Calculated properties

Crystal & Space group & Method & Remark & Average DOS within approximately ±0.2 eV of the Fermi level [states/eV per atom] \\
\hline
Hf3ZrSn2 & P-4m2 & GGA-PBEsol & - & 0.675 \\
Mg$_4$LaCd & P4/mmm, No. 123 & GGA-PBEsol & doubtful & 0.496 \\